Computed values

InPt (P6<sub>3</sub>/mmc) | OFR2 | computed band gap E<sub>g</sub> 0.0 eV